Benchmark for Be15Nb6Ni8 (Fm-3m)

Lattice constant a: expt.: 10.73 Å (G phase, Mg6Cu16Si7 type) | calculated: DFT-PBE 10.71 Å